Computed values

Q: What does r²SCAN give for HfTa2NbC4 (P2/m, no. 10) (+1.5% shear, axes [010] and [001])?
A: The mean distance to the nearest neighbour is 2.235 Å.

Task: estimate the GGA-PBEsol result for silver chromium disulfide (AgCrS2) (R3m, no. 160) (biaxially strained by +2% in the (0001) plane, cell otherwise fixed).
Answer: mean distance to the nearest neighbour 2.401 Å, shortest distance from Cr to its first shell of neighbours 2.381 Å and longest distance from Cr to its first shell of neighbours 2.434 Å

Task: estimate the GGA-PBE result for AsNbO4 (Cmcm, no. 63) (lattice fixed to that of AsVO4).
Answer: mean distance to the nearest neighbour 1.942 Å and mean distance from the Nb site to its 6 nearest neighbours 2.010 Å

Q: What does GGA-PBEsol give for BaReO3 (P6_3mc, no. 186) (biaxially strained by +2% in the (0001) plane, cell otherwise fixed)?
A: The mean distance to the nearest neighbour is 2.155 Å, the shortest distance from Re to its first shell of neighbours is 2.013 Å and the longest distance from Re to its first shell of neighbours is 2.030 Å.

Q: What does GGA-PBE give for PbSrTi2O6 (P4/mmm, no. 123) (+3% shear, axes [110] and [001])?
A: The mean distance to the nearest neighbour is 2.117 Å, the shortest distance from Pb to its first shell of neighbours is 2.785 Å and the longest distance from Pb to its first shell of neighbours is 2.870 Å.

Q: What does GGA-PBE give for BaHgO2 (R-3m) (+2.4% uniaxial strain along [1-100], other dimensions held)?
A: The mean distance to the nearest neighbour is 2.191 Å, the shortest distance from Hg to its first shell of neighbours is 2.002 Å and the longest distance from Hg to its first shell of neighbours is 2.002 Å.

Task: estimate the r²SCAN result for cubic SrTiO3 (Pm-3m) (on the lattice of BaTiO3).
Answer: mean distance to the nearest neighbour 2.164 Å and mean distance from the Sr site to its 12 nearest neighbours 2.827 Å

Q: What does GGA-PBE give for lanthanum scandate (LaScO3) (P-3m1, no. 164) (lattice fixed to that of LaYO3)?
A: The mean distance to the nearest neighbour is 2.271 Å and the mean distance from the Sc site to its 4 nearest neighbours is 2.199 Å.

Task: estimate the r²SCAN result for Mg2ZnHgSTe3 (Pmm2) (+1% biaxial strain in the (001) plane, other dimensions held).
Answer: mean distance to the nearest neighbour 2.612 Å, shortest distance from Zn to its first shell of neighbours 2.525 Å and longest distance from Zn to its first shell of neighbours 2.648 Å

Q: What does GGA-PBEsol give for PtPdSi (Pm, no. 6) (biaxially strained by +2.25% in the (001) plane, cell otherwise fixed)?
A: The mean distance to the nearest neighbour is 2.457 Å, the shortest distance from Pt to its first shell of neighbours is 2.389 Å and the longest distance from Pt to its first shell of neighbours is 2.975 Å.

Task: estimate the GGA-PBE result for HfCrN2 (P-6) (on the lattice of HfMoN2) (remark: doubtful).
Answer: mean distance to the nearest neighbour 2.023 Å and mean distance from the Cr site to its first shell of neighbours 2.066 Å

Q: What does GGA-PBEsol give for CdZn4S4Se (R3m, no. 160) (biaxially strained by +1.5% in the (0001) plane, cell otherwise fixed)?
A: The mean distance to the nearest neighbour is 2.368 Å, the shortest distance from S to its first shell of neighbours is 2.326 Å and the longest distance from S to its first shell of neighbours is 2.532 Å.

Q: What does GGA-PBEsol give for face-centered cubic gold (biaxially strained by -2.25% in the (001) plane, cell otherwise fixed)?
A: The mean distance to the nearest neighbour is 2.821 Å, the shortest distance from Au to its first shell of neighbours is 2.821 Å and the longest distance from Au to its first shell of neighbours is 2.854 Å.

Task: estimate the GGA-PBEsol result for a free-standing 2D crystal of GeSc2Se2Te2.
Answer: mean distance to the nearest neighbour 2.714 Å, height between the outermost atoms 10.59 Å, lattice constant a 3.913 Å and mean distance from the Sc site to its 6 nearest neighbours 2.835 Å

Task: estimate the GGA-PBE result for η2-AlCu (C2/m) (+2.4% biaxial strain in the (100) plane, other dimensions held).
Answer: mean distance to the nearest neighbour 2.509 Å, shortest distance from Al to its first shell of neighbours 2.424 Å and longest distance from Al to its first shell of neighbours 3.132 Å

Q: What does GGA-PBEsol give for BaCaHf2O6 (Pm) (+2.25% uniaxial strain along [010], other dimensions held)?
A: The mean distance to the nearest neighbour is 2.157 Å, the shortest distance from Ba to its first shell of neighbours is 2.829 Å and the longest distance from Ba to its first shell of neighbours is 3.092 Å.

Task: estimate the GGA-PBE result for MgMnSe2 (Cm) (+1.5% biaxial strain in the (001) plane, other dimensions held).
Answer: mean distance to the nearest neighbour 2.586 Å, shortest distance from Se to its first shell of neighbours 2.563 Å and longest distance from Se to its first shell of neighbours 2.635 Å

Q: What does GGA-PBE give for CoPtPdZn (Pmm2, no. 25) (biaxially strained by +2% in the (100) plane, cell otherwise fixed)?
A: The mean distance to the nearest neighbour is 2.682 Å, the shortest distance from Pd to its first shell of neighbours is 2.712 Å and the longest distance from Pd to its first shell of neighbours is 2.913 Å.

Q: What does GGA-PBEsol give for MnPdTi2O6 (R3, no. 146) (lattice fixed to that of MnNiTi2O6)?
A: The mean distance to the nearest neighbour is 1.913 Å and the mean distance from the Pd site to its 6 nearest neighbours is 2.188 Å.

Q: What does r²SCAN give for CuAc4HgGe2 (R-3m, no. 166) (lattice fixed to that of LiAc4HgGe2)?
A: The mean distance to the nearest neighbour is 3.342 Å and the mean distance from the Cu site to its 14 nearest neighbours is 3.625 Å.

Q: What does GGA-PBEsol give for a free-standing 2D crystal of TaWS4 (ε_yy = +1.5%, other strain components zero, y in-plane and ⊥ shortest lattice vector)?
A: The mean distance to the nearest neighbour is 2.419 Å, the height between the outermost atoms is 3.105 Å, the shortest distance from Ta to its first shell of neighbours is 2.438 Å and the longest distance from Ta to its first shell of neighbours is 2.469 Å.

Q: What does GGA-PBE give for a free-standing 2D crystal of LuLaTe6 (-1.5% in-plane biaxial strain)?
A: The mean distance to the nearest neighbour is 3.113 Å, the height between the outermost atoms is 9.432 Å, the shortest distance from Te to its first shell of neighbours is 3.037 Å and the longest distance from Te to its first shell of neighbours is 3.413 Å.

Task: estimate the GGA-PBEsol result for VNbO4 (Cmmm, no. 65) (biaxially strained by +1% in the (001) plane, cell otherwise fixed).
Answer: mean distance to the nearest neighbour 1.992 Å, shortest distance from Nb to its first shell of neighbours 2.003 Å and longest distance from Nb to its first shell of neighbours 2.005 Å

Task: estimate the GGA-PBEsol result for lutetium tantalate (LuTaO4) (Pmn2_1, no. 31) (lattice fixed to that of ScTaO4).
Answer: mean distance to the nearest neighbour 1.921 Å and mean distance from the Lu site to its 5 nearest neighbours 2.129 Å